Calculated properties

At the r²SCAN+rVV10 with HSE06 band edges level, the B1 KF(100)/tetragonal K2HgO2(001) heterointerface shows a valence-band edge of KF above that of K2HgO2 of -2.98 eV and a conduction-band edge of KF above that of K2HgO2 of 2.13 eV. According to r²SCAN+rVV10 with HSE06 band edges, the trigonal SrZn2P2(0001)/hexagonal GaS(0001) heterointerface has a valence-band edge of SrZn2P2 above that of GaS of 1.44 eV and a conduction-band edge of SrZn2P2 above that of GaS of 0.608 eV. According to r²SCAN+rVV10 with HSE06 band edges, the cubic Mg3P2(110)/cubic BAs(110) heterointerface has a valence-band edge of Mg3P2 above that of BAs of -1.43 eV and a conduction-band edge of Mg3P2 above that of BAs of -0.952 eV. At the r²SCAN+rVV10 with HSE06 band edges level, I4/mmm SnF4(001) on Pm-3m CsCl(100) shows a valence-band edge of SnF4 above that of CsCl of -3.95 eV and a conduction-band edge of SnF4 above that of CsCl of -5.00 eV. According to r²SCAN+rVV10 with HSE06 band edges, the monoclinic Ga2O3(100)/orthorhombic PdSe2(001) heterointerface has a valence-band edge of Ga2O3 above that of PdSe2 of -2.91 eV. According to r²SCAN+rVV10 with HSE06 band edges, the orthorhombic perovskite GdGaO3(110)/rhombohedral Al2O3(01-12) heterointerface (remark: 4f levels left out) has a valence-band edge of GdGaO3 above that of Al2O3 of -0.216 eV and a conduction-band edge of GdGaO3 above that of Al2O3 of -2.59 eV. At the r²SCAN+rVV10 with HSE06 band edges level, Pnnm FeAs2(101) on C2/m Ga2O3(100) shows a valence-band edge of FeAs2 above that of Ga2O3 of 3.20 eV and a conduction-band edge of FeAs2 above that of Ga2O3 of 0.351 eV. According to r²SCAN+rVV10 with HSE06 band edges, the corundum-type Mg4Nb2O9(0001)/hexagonal WSe2(0001) heterointerface has a valence-band edge of Mg4Nb2O9 above that of WSe2 of -0.863 eV and a conduction-band edge of Mg4Nb2O9 above that of WSe2 of 2.97 eV. According to r²SCAN+rVV10 with HSE06 band edges, I-43d Sc4C3(110) on Pm-3m LaAlO3(110) has a valence-band edge of Sc4C3 above that of LaAlO3 of 3.48 eV and a conduction-band edge of Sc4C3 above that of LaAlO3 of -0.421 eV. At the r²SCAN+rVV10 with HSE06 band edges level, Cmc21 Cs2S3(110) on Fd-3m Ge(111) shows a valence-band edge of Cs2S3 above that of Ge of -1.21 eV and a conduction-band edge of Cs2S3 above that of Ge of 0.535 eV. At the r²SCAN+rVV10 with HSE06 band edges level, R-3c FeBO3(10-14) on Cmcm Al2TiO5(010) shows a valence-band edge of FeBO3 above that of Al2TiO5 of 0.115 eV and a conduction-band edge of FeBO3 above that of Al2TiO5 of -0.874 eV. According to r²SCAN+rVV10 with HSE06 band edges, the trigonal Er2O2Se(0001)/rhombohedral Al2O3(0001) heterointerface (remark: 4f levels left out) has a valence-band edge of Er2O2Se above that of Al2O3 of 3.97 eV and a conduction-band edge of Er2O2Se above that of Al2O3 of -1.25 eV.